(010)-oriented In3ScS6 surface (space group P2_1/m, No. 11), 5.7 Å slab
functional: HISS
remark: doubtful: it includes the strain energy of another functional's geometry
surface energy: 0.4 J m-2

InMo4CrV6 (space group Imm2, No. 44)
functional: SevenNet-l3i5 (machine-learned potential)
volume per atom: 15 Å³/atom